Computed values

| formula | space group | functional | result |
|---|---|---|---|
| rhombohedral FeInF6 | #148 | r²SCAN+U | ΔE to next VB (same spin) 0.20 eV |
| trigonal KNpSnBr6 | #163 | r²SCAN+rVV10 | ΔE to next VB (same spin) 0.00 eV; absolute VBM↑–VBM↓ separation 1.13 eV |
| triclinic TlCu2MoCl8 | #2 | r²SCAN+U+rVV10 | ΔE to next VB (same spin) 0.19 eV |
| monoclinic K2PmPuTe4 | #10 | r²SCAN+rVV10 | ΔE to next VB (same spin) 0.12 eV |
| monoclinic Ca3Fe2TiO8 | #4 | r²SCAN+U | ΔE to next VB (same spin) 0.01 eV |
| Ra3Fe2O8 | R-3m | r²SCAN+U | ΔE to next VB (same spin) 1.10 eV |
| monoclinic AgVS2 | #12 | r2SCAN meta-GGA | ΔE to next VB (same spin) 0.23 eV |
| AgCu2TeO6 | C2/c | r2SCAN meta-GGA | ΔE to next VB (same spin) 0.00 eV |
| cubic Ra2YbRuO6 | #225 | r2SCAN meta-GGA | ΔE to next VB (same spin) 0.00 eV |
| Na3Np4O12 | C2/c | r2SCAN meta-GGA | ΔE to next VB (same spin) 0.00 eV |
| CsMnCr2O8 | P-1 | r²SCAN+U | ΔE to next VB (same spin) 0.60 eV |
| cubic Cu6SnO8 | #225 | r2SCAN meta-GGA | ΔE to next VB (same spin) 0.05 eV |
| monoclinic Sr6ZnOs2O12 | #12 | r2SCAN meta-GGA | ΔE to next VB (same spin) 0.01 eV |
| monoclinic Cu2MnSnTe2S2 | #5 | r2SCAN meta-GGA | ΔE to next VB (same spin) 0.02 eV |
| triclinic NaNiHP2O7 | #2 | r²SCAN+U | ΔE to next VB (same spin) 0.04 eV |
| triclinic KPtH2Cl8 | #2 | r²SCAN+rVV10 | ΔE to next VB (same spin) 0.00 eV |
| orthorhombic CsMnAmSe3 | #63 | r²SCAN+rVV10 | ΔE to next VB (same spin) 0.07 eV |
| rhombohedral nickel thiophosphate | #148 | r²SCAN+rVV10 | ΔE to next VB (same spin) 0.01 eV |
| CmAt3 | R-3 | r²SCAN+rVV10 | ΔE to next VB (same spin) 0.00 eV |
| trigonal K3TlMn2Br8 | #164 | r²SCAN+U+rVV10 | ΔE to next VB (same spin) 0.30 eV |
| Ti17O24N6 | C2 | r²SCAN+U | ΔE to next VB (same spin) 0.00 eV |
| Th3NpN6 | R-3 | r2SCAN meta-GGA | ΔE to next VB (same spin) 0.07 eV; absolute VBM↑–VBM↓ separation 0.03 eV |
| NaAlVCl6 | P-31c | r²SCAN+U | ΔE to next VB (same spin) 0.00 eV |
| monoclinic Sr6Ga2RuO12 | #12 | r2SCAN meta-GGA | ΔE to next VB (same spin) 0.00 eV |